[DFT (LDA)] Zn3STe2 in P63mc: enthalpy of formation = -0.49 eV per atom
[SevenNet-l3i5 (machine-learned potential)] Ta2PdS4Se2 in C2/m (remark: doubtful: it includes the strain energy of another functional's geometry): enthalpy of formation = -0.79 eV per atom
[DFT-PBEsol] quaternary Heusler MnCoNiSn in F-43m: enthalpy of formation = -0.10 eV per atom
[DFT (LDA)] InNi2Sb in P-6m2: enthalpy of formation = -0.19 eV per atom
[RPA@r2SCAN] IrTeBr in P3m1: enthalpy of formation = -0.34 eV per atom
[DFT-PBEsol] GaNiPt in P63/mmc: enthalpy of formation = -0.49 eV per atom
[DFT (LDA)] SnO2 in Cc (remark: doubtful: it includes the strain energy of another functional's geometry): enthalpy of formation = -1.52 eV per atom; vs measured: SnO2 (tetragonal, P42/mnm): formation enthalpy = -2.006 eV/atom (298 K)
[SCAN+rVV10] corundum-type Ti2O3 in R-3c: enthalpy of formation = -3.29 eV per atom; vs measured: formation enthalpy = -1520.8 kJ/mol (s-A (low-temperature), 298 K)
[rev-vdW-DF2] SiP in R-3m: enthalpy of formation = -0.14 eV per atom; vs measured: SiP (Cmc21): formation enthalpy = -15 kcal/mol
[DFT-PBEsol] Cd4Zn2STe5 in P3m1: enthalpy of formation = -0.37 eV per atom
[DFT (r2SCAN)] LaPd2Ga in R-3m: enthalpy of formation = -0.87 eV per atom
[vdW-DF2] Ca4RbCs3As2Sb2 in I4mm: enthalpy of formation = -0.94 eV per atom
[DFT (r2SCAN)] InAgCaSe3 in Cm: enthalpy of formation = -1.00 eV per atom
[DFT-PBEsol] Mg4SSe2Te in R3m: enthalpy of formation = -1.14 eV per atom
[DFT (r2SCAN)] Rh5Mo in P-62m: enthalpy of formation = -0.17 eV per atom
[DFT-PBEsol] Mg3HgSe4 in Pm-3m: enthalpy of formation = -0.95 eV per atom
[PBEsol+SOC] Zn2GeSiSb2As2 in C2 (remark: doubtful: it includes the strain energy of another functional's geometry): enthalpy of formation = -0.02 eV per atom
[PET-OMAD-S (machine-learned potential)] PbAg2SiS2Se2 in Fmm2: enthalpy of formation = -0.37 eV per atom
[r2SCAN+D3(BJ)] Na2RbSbO4 in I-42m: enthalpy of formation = -1.78 eV per atom
[hybrid DFT (HSE06)] Hg2Zn2MgTe5 in Imm2: enthalpy of formation = -0.56 eV per atom
[PET-OMAD-S (machine-learned potential)] AgSb3S6 in C2/m: enthalpy of formation = -0.17 eV per atom
[DFT-PBEsol] ordered Ga0.5Al0.5P in R3m: enthalpy of formation = -0.49 eV per atom
[r2SCAN+SOC] Nb2WTaP4 in Fmm2: enthalpy of formation = -0.92 eV per atom
[DFT-PBEsol] Au2AgSn in Pm: enthalpy of formation = -0.07 eV per atom